| Compound | Space group | Case | Functional | Result |
|---|---|---|---|---|
| hafnium phosphide (Hf2P) | P-62m, #189 | - | PBEsol | density of states within about 0.2 eV of the Fermi level 0.649 states/eV per atom |
| ThCr2Si2-type BaPd2As2 | - | biaxially strained by +3.6% in the (001) plane, cell otherwise fixed | PBEsol | density of states within about 0.2 eV of the Fermi level 0.460 states/eV per atom; energy relative to the unstrained cell 28.59 meV/atom; mean in-plane stress, positive in tension 5.901 GPa |